DFT results

Formula & Space group & Case & measured & Method & Remark & Result \\
\hline
Mn-Pt compound MnPt$_3$ & P6$_3$/mmc & (0001) facet, 6.8 Å thick film & - & PBEsol+DMFT & - & calculated energy band gap 0.00 eV \\
copper iridium sulfide CuIrS$_2$ & P2/m & (100) facet, 11.8 Å thick film & - & DFT (r2SCAN) & - & surface formation energy 0.94 J/m^2 \\
Ga3AlBAs5 & Cm & - & - & DFT (PBEsol) & - & bulk elastic modulus 78 GPa \\
Ag-Cu-In compound Ag$_3$CuIn$_3$ & P6$_3$/mmc & (0001) facet, 11.2 Å thick film & - & HSEsol & - & work function Φ 4.34 eV \\
I (iodine) & P2/c & neutral single vacancy (site 1 of 2), supercell of 32 atoms & undoped I (Cmce): band gap = 1.3 eV & rVV10 & - & calculated widest band gap in the vicinity of the Fermi level 0.733 eV; calculated E$_{gap}$ (HOMO-LUMO) 0.000 eV \\
strontium gadolinium oxide SrGd$_2$O$_4$ & Fd-3m & neutral Gd antisite on the Sr site, supercell of 28 atoms & - & DFT (PBEsol) & - & average outward breathing displacement of the defect's nearest neighbours -0.145 Å; maximum atomic displacement in the host lattice 0.146 Å \\
ordered Mg$_{0.125}$Zn$_{0.875}$O & Cm & neutral Zn-site vacancy (site 6 of 7), supercell size: 32 atoms, reference: pure elements & - & r²SCAN+rVV10 & doubtful: it includes the strain energy of another functional's geometry & E$_{form}$ 6.17 eV \\
La4N2Se3 & C2/c & - & - & hybrid DFT (HSE06) & - & calculated widest band gap in the vicinity of the Fermi level 2.398 eV; calculated E$_{gap}$ (HOMO-LUMO) 2.398 eV \\
Hf3Co2NiSi3 & P3m1 & - & - & SevenNet-l3i5 (machine-learned potential) & - & Voigt–Reuss–Hill shear modulus 32.52 GPa; Young's modulus (Voigt–Reuss–Hill average) 90.82 GPa; single-crystal elastic constant C11 180.6 GPa; single-crystal elastic constant C12 130.3 GPa; single-crystal elastic constant C13 131.4 GPa; single-crystal elastic constant C33 166.1 GPa \\
Ti-Ru-Al compound Ti$_2$Ru$_5$Al$_3$ & P2/m & - & - & DFT (r2SCAN) & - & lattice parameter a 6.708 Å; b 3.045 Å; unit cell dimension c 6.720 Å; mass density 8.252 g/cm3; average nearest-neighbor distance 2.602 Å; conventional unit cell angle β 90.06 degrees \\
Na4PtO4 & I4/m & - & - & DFT (r2SCAN) & doubtful: a missing or small moment may come from starting with too little spin, or none & density of states within about 0.4 eV of the Fermi energy 0.740 states/eV per atom \\
Sr-Pd-Ni-Ga compound SrPdNiGa$_5$ & Imm2 & (010) facet, 7.1 Å thick film & - & hybrid DFT (HSE06) & - & density of states within about 0.2 eV of the Fermi energy 0.417 states/eV per atom \\